compound & space group & method & V/N [Å3/atom] \\
\hline
hexagonal LaB$_{2}$ & P6/mmm & optB88-vdW & 14 \\